DFT results

DyFe2O6 (P-31m, No. 162) / CHGNet 0.3.0 (machine-learned potential) / bulk modulus 114 GPa
CaK2S4Sn (P2/m, No. 10) / BEEF-vdW / bulk modulus 37 GPa
Ga2GdSrZn2 (P-3m1, No. 164) / PET-OMat-S (machine-learned potential) / bulk modulus 47 GPa
NbSnY (P4/nmm, No. 129) / PET-MAD-S 1.6 (machine-learned potential) (remark: doubtful: the cell is unstable against strain in DFT) / bulk modulus 77 GPa
Al4BaS4Se4Sr (C222, No. 21) / PBEsol / bulk modulus 35 GPa
NbTaW2 (Pm, No. 6) / PET-OMAD-S (machine-learned potential) / bulk modulus 223 GPa
Au2InY2 (Cmmm, No. 65) / PBEsol / bulk modulus 79 GPa
AlIn2NSb2 (I-4m2, No. 119) / MACE-MPA-0 (machine-learned potential) (remark: doubtful: the cell is unstable against strain in DFT) / bulk modulus 61 GPa
Br2IOTa (C2/m, No. 12) / SevenNet-l3i5+D3(BJ) (machine-learned potential) / bulk modulus 23 GPa
HgSeTe4Zn4 (Cm, No. 8) / Stillinger-Weber (force field) / bulk modulus 57 GPa
ClLuO4Sb2 (P4/mmm, No. 123) / PET-OMat-S+D3(BJ) (machine-learned potential) / bulk modulus 84 GPa
CGe3HfSi2Sn (Cm, No. 8) / PBEsol / bulk modulus 80 GPa